Simulation summary

HSE06 gives an added F atom (bonded to 1 Al at 1.73 Å; 1.4 Å into the amorphous Al2O3 from the interface) at an O vacancy with added F (charge +1; 1.4 Å into the amorphous Al2O3 from the interface) in a stack of Al₂O₃ (amorphous) on In₂O₃(001) (bixbyite) (remark: one small model of the interface) a ground-state IAO charge of F of -0.54 e.